First-principles data

## an O vacancy near the interface of amorphous Hf0.5Zr0.5O2 on amorphous SiO2, 1.9 Å into the amorphous Hf0.5Zr0.5O2 from interface 1, total charge +1, reaction: H in the O vacancy → the vacancy + H on a nearby anion
r²SCAN + harmonic transition-state theory results
remark: one path at one site in one model; the products have a lower arrangement; only H's modes are counted; no tunnelling; not checked against measurements
hydrogen/deuterium rate ratio of the back reaction at 125 °C: 5.0
hydrogen/deuterium rate ratio of the back reaction at 400 °C: 2.7